Computed values

| Compound | Space group | System | Method | Calculated band gap [eV] | experiment |
|---|---|---|---|---|---|
| rocksalt vanadium(III) nitride | - | under 12 GPa pressure | PBEsol+DMFT | 0.00 | VN (NaCl type, Fm-3m) at ambient pressure: band gap = 0 eV (a metal, no gap) |
| C3H9ISn | P21/m | at 3 GPa | HSE06+D3(BJ) | 4.42 | - |